{"formula": "As4La2YZr", "sg": "P2/m", "xc": "r2SCAN+rVV10", "C44 [GPa]": 73.8, "C55 [GPa]": 73.7, "C66 [GPa]": 54.8, "C15 [GPa]": -24.8, "C25 [GPa]": 25.3, "C35 [GPa]": -0.6}
{"formula": "CaAl2Si3O10·2H2O", "sg": "Cc", "xc": "r2SCAN meta-GGA", "C11 [GPa]": 114, "C12 [GPa]": 39.8, "C13 [GPa]": 33.6, "C22 [GPa]": 82.2, "C23 [GPa]": 35.9, "C33 [GPa]": 97.5}
{"formula": "Ni2ScSn2Zr", "sg": "R3m", "xc": "r2SCAN meta-GGA", "C11 [GPa]": 192, "C12 [GPa]": 75.3, "C13 [GPa]": 81.7, "C33 [GPa]": 185, "C44 [GPa]": 65.4, "C14 [GPa]": 10.5}
{"formula": "BaCd2P2", "sg": "P-3m1", "xc": "r2SCAN+rVV10", "C11 [GPa]": 112, "C12 [GPa]": 33.5, "C13 [GPa]": 33.7, "C33 [GPa]": 103, "C44 [GPa]": 32.7, "C14 [GPa]": 5.8}